We ran r2SCAN+rVV10 on C8H6N2O (space group P21/c) and found that its hole mass along the a-axis is 9.3 m_e and its hole effective mass m_h* normal to the (001) plane is 16 m_e. We ran r²SCAN on Sr2ScHO3 (space group P4/nmm) and found that its valence-band hole effective mass within the ab plane is 2.9 m_e and its m_h* along c is 2.8 m_e. We ran r2SCAN+rVV10 on C16H16N2O3S (space group P-1) and found that its hole mass along the a-axis is 5.6 m_e. We ran r²SCAN on Rb2Al2O(BO3)2 (space group P21/c) and found that its effective mass of holes at 11° to the bc-plane normal is 22 m_e. We ran r2SCAN+rVV10 on C12H12N2O3S (space group P-1) and found that its m_h* (4° from b) is 3.1 m_e, its hole effective mass m_h* at 8° to the [10−1] axis is 12 m_e and its hole effective mass m_h* at 17° to the [111] axis is 30 m_e. When tetragonal γ-LiAlO2 is calculated with r²SCAN, the valence-band hole effective mass within the ab plane is 3.0 m_e and the m_h* along c is 4.2 m_e. We ran r²SCAN on K3Na3ZnF8 (space group R-3m) and found that its valence-band hole effective mass within the ab plane is 22 m_e. We ran r²SCAN on Cu3B2P2O9(HPO4)(OH)2 (space group Cc) and found that its hole effective mass m_h* at 2° from [100] is 18 m_e and its hole effective mass m_h* at 2° from the (001) normal is 41 m_e. We ran r2SCAN+rVV10 on K2ScSbTe4 (space group P2/m) and found that its hole effective mass m_h* at 2° from [100] is 0.38 m_e, its hole effective mass along b is 1.5 m_e and its hole effective mass m_h* at 2° from the (001) normal is 6.9 m_e. We ran r2SCAN+rVV10 on Cs3PrHo2S6 (space group C2/m) and found that its hole mass along the a-axis is 0.74 m_e, its hole effective mass along b is 0.74 m_e and its hole effective mass m_h* normal to the (001) plane is 4.6 m_e. When Np(PO4)F2 (space group Pmmn) is calculated with r2SCAN+rVV10, the hole mass along the a-axis is 2.2 m_e, the hole effective mass along b is 6.9 m_e and the m_h* along c is 21 m_e. We ran r2SCAN+U on FeSb3(PO4)6 (space group R3) and found that its valence-band hole effective mass within the ab plane is 28 m_e and its m_h* along c is 17 m_e. When Al7Te10 (space group R32) is calculated with r2SCAN+rVV10, the valence-band hole effective mass within the ab plane is 7.5 m_e and the m_h* along c is 2.1 m_e. When AcGaTiO5 (space group C2/c) is calculated with r²SCAN, the hole effective mass m_h* at 7° to the [101] axis is 1.7 m_e, the hole effective mass m_h* at 2° to the [10−1] axis is 3.8 m_e and the hole effective mass along b is 7.0 m_e. We ran r2SCAN+rVV10 on C25H27N3O4 (space group P1) and found that its hole effective mass m_h* at 3° from [100] is 2.9 m_e and its m_h* (2° from b) is 6.8 m_e. When MgZn2IrO6 (space group R3) is calculated with r²SCAN, the valence-band hole effective mass within the ab plane is 2.6 m_e and the m_h* along c is 2.3 m_e. When Rb4Y3ScS8 (space group R-3m) is calculated with r2SCAN+rVV10, the valence-band hole effective mass within the ab plane is 0.63 m_e and the m_h* along c is 4.5 m_e. When BaMoOF4 (space group Pbcm) is calculated with r2SCAN+U, the hole mass along the a-axis is 5.7 m_e, the m_h* along c is 14 m_e and the hole effective mass along b is 39 m_e. When BiTeSe (space group C2/m) is calculated with r2SCAN+rVV10, the m* of holes at 8° from the c-axis is 0.085 m_e, the hole effective mass along b is 0.43 m_e and the effective mass of holes at 8° to the bc-plane normal is 0.45 m_e. We ran r²SCAN on NaAlSi2O6 jadeite and found that its m* of holes at 14° from the c-axis is 3.0 m_e, its effective mass of holes at 14° to the bc-plane normal is 7.4 m_e and its hole effective mass along b is 8.6 m_e. We ran r2SCAN+rVV10 on C22H10F6 (space group P21/c) and found that its hole effective mass along b is 1.6 m_e, its m* of holes at 2° from the c-axis is 2.7 m_e and its effective mass of holes at 2° to the bc-plane normal is 35 m_e. When Na3Ag3As2 (space group R-3m) is calculated with r²SCAN, the valence-band hole effective mass within the ab plane is 0.47 m_e and the m_h* along c is 1.2 m_e. When Na3YSc2S6 (space group C2/m) is calculated with r²SCAN, the hole mass along the a-axis is 0.58 m_e, the hole effective mass along b is 0.58 m_e and the hole effective mass m_h* normal to the (001) plane is 5.2 m_e. We ran r2SCAN+U+rVV10 on Rb2HgMnBr6 (space group C2/m) and found that its hole effective mass along b is 0.37 m_e and its hole effective mass m_h* normal to the (001) plane is 0.45 m_e. When KNaAgSb (space group P21/m) is calculated with r2SCAN+rVV10, the hole effective mass along b is 0.95 m_e, the hole effective mass m_h* at 6° from the (001) normal is 1.0 m_e and the hole effective mass m_h* at 6° from [100] is 3.2 m_e. We ran r2SCAN+rVV10 on C12H8AgF3N2O4S (space group P-1) and found that its m* of holes at 16° from the c-axis is 47 m_e. When CsAgVBr6 (space group C2) is calculated with r2SCAN+U+rVV10, the hole effective mass along b is 1.6 m_e and the hole mass along the a-axis is 12 m_e. We ran r2SCAN+rVV10 on C8H24MnN2Se10Sn4 (space group I-4) and found that its valence-band hole effective mass within the ab plane is 16 m_e and its m_h* along c is 6.7 m_e. When Sr4CoTaO8 (space group Cmmm) is calculated with r2SCAN+U, the hole mass along the a-axis is 0.99 m_e, the hole effective mass along b is 1.9 m_e and the m_h* along c is 24 m_e. When CsCdVBr6 (space group C2) is calculated with r2SCAN+U+rVV10, the hole effective mass along b is 11 m_e and the hole effective mass m_h* at 7° from [100] is 30 m_e. We ran r2SCAN+rVV10 on NbAsO4 (space group P-1) and found that its hole effective mass m_h* at 27° to the [1−1−1] axis is 1.3 m_e, its hole effective mass m_h* at 5° to the [11−1] axis is 4.5 m_e and its hole effective mass m_h* at 24° to the [101] axis is 5.2 m_e. We ran r2SCAN+rVV10 on K2TiS3 (space group C2/c) and found that its m_h* along c is 0.35 m_e and its hole effective mass along b is 1.8 m_e.